First-principles data

## Sr2TeSe2 in I4/mmm, at 1 GPa
LAK results
theoretical lowest direct bandgap: 1.819 eV

## Y2AsPO6 in R3m, on the lattice of Sc2AsPO6
HSE06 hybrid DFT results
theoretical lowest direct bandgap: 5.125 eV

## sodium lanthanum indium selenide Na2LaInSe4 in P2/m
HSE06 hybrid DFT results
theoretical lowest direct bandgap: 1.368 eV

## WZ gallium(III) arsenide, -1.5% isotropic strain within the (11-20) plane
HSE06 hybrid DFT results
theoretical lowest direct bandgap: 1.296 eV
direction-averaged hole mass mh (harmonic mean): 0.179 m₀
elastic strain energy: 5.528 meV atom⁻¹
⟨σ∥⟩ (tension positive): -2.597 GPa
experimental value: unstrained GaAs (F-43m): band gap = 1.42 eV (298 K, direct); unstrained GaAs (zinc blende, F-43m): hole mass = 0.5 m_e

## C17H22O5S in P1, under 6 GPa pressure
RS-DDH results
theoretical lowest direct bandgap: 5.561 eV

## Ga5Al3Se7S in P3m1
HSE06+D3 results
theoretical lowest direct bandgap: 1.820 eV
direction-averaged hole mass mh (harmonic mean): 0.720 m₀

## C10H6I6N2O2 in P-1
rVV10 results
theoretical lowest direct bandgap: 1.523 eV

## Mg2HfZrN4 in P2/m, -2% biaxial strain in the (001) plane
r2SCANh results
theoretical lowest direct bandgap: 1.981 eV

## Pb3ZnSSe3 in Amm2, at 2 GPa
evGW0@r2SCAN results
theoretical lowest direct bandgap: 0.686 eV

## SrTeWO6 in P3, using the BaTeWO6 cell parameters
DD-r2SCANH results
theoretical lowest direct bandgap: 5.201 eV

## C3H5NS2 in P-1, under 1.5 GPa pressure
DFT-LDA results
theoretical lowest direct bandgap: 2.591 eV

## pyrochlore-type indium disilicate, under 5 GPa pressure
RS-DDH results
theoretical lowest direct bandgap: 5.130 eV

## gallium aluminum telluride GaAlTe3 in Cmc21
HSE06+D3(BJ) results
theoretical lowest direct bandgap: 1.473 eV
median optical excitation energy: 4.635 eV

## Zn4S3Te in R3m, at 2 GPa
HSE06 hybrid DFT results
theoretical lowest direct bandgap: 1.215 eV

## TiSHCl in R3m, +1.6% isotropic strain within the (0001) plane
HSE06+D3 results
theoretical lowest direct bandgap: 2.221 eV
direction-averaged hole mass mh (harmonic mean): 0.992 m₀
elastic strain energy: 5.039 meV atom⁻¹
⟨σ∥⟩ (tension positive): 3.714 GPa

## Zn2Ag3CuSi2S8 in P1, uniaxial [010] strain of +1%
HSE06 hybrid DFT results
theoretical lowest direct bandgap: 2.553 eV

## C46H44N6S2 in P-1
DD-RSH-CAM results
theoretical lowest direct bandgap: 1.853 eV

## C4H4N8O2 in P21/c, -1.2% uniaxial strain along [001]
HISS results
theoretical lowest direct bandgap: 4.118 eV
direction-averaged hole mass mh (harmonic mean): 3.058 m₀

## diphosphorus triselenide in P-3m1
r2SCAN meta-GGA results
theoretical lowest direct bandgap: 0.513 eV

## C2H6Se6 in P21/c, ε = -1.5% along [010], all other strain components zero
PBE0 results
theoretical lowest direct bandgap: 2.035 eV

## InGaSSe in Pmn21, +2% biaxial strain in the (001) plane
HSE06@PBE results
theoretical lowest direct bandgap: 2.179 eV

## ZnCdSeTe in Cc
HSE06 hybrid DFT results
theoretical lowest direct bandgap: 1.808 eV

## lithium lanthanum tantalum oxide LiLa2TaO6 in P21/c, under 3 GPa pressure
revPBE0 results
remark: doubtful: the step to a band edge, which was taken from another method's bands, may not hold here
theoretical lowest direct bandgap: 6.520 eV

## Al7PAs2Sb4 in R3m
HSE06 hybrid DFT results
theoretical lowest direct bandgap: 1.019 eV